Calculated properties

Formula; Space group; Case; Theory; Formation enthalpy [eV atom⁻¹]
Mg4Sb2O9; P-3c1; -; r2SCAN; -2.38
TlMg13Te7Se7; R3; -; HSEsol; -1.10
CuPF6; R-3; -; r²SCAN+rVV10; -2.39
NbMoNi3Si; R3m; -; r2SCAN; -0.43
NaGd2Os5Si5; P4/nmm; -; r2SCAN; -0.63
B9C2N9; R3m; -; r2SCAN; -1.12
Hf3N4; I-43m; -; r2SCAN; -1.76
CaMgMnO4; Pmc21; -; r²SCAN+U; -2.67
Sr2AlO3Cl; P4/nmm; -; r²SCAN+rVV10; -3.22
PrB6; Pm-3m; -; r2SCAN; -0.55
LuInF6; Pmn21; -; r2SCAN; -3.59
Ca2NBr; R-3m; -; r2SCAN; -1.65
LuB3C3; P-62m; -; r2SCAN; -0.34
ScPSe; Pnma; -; r2SCAN; -1.41
hcp Y; P63/mmc; no spin; r2SCAN; 0.04
Ca3CrO5; P4/nmm; -; r²SCAN+U; -2.90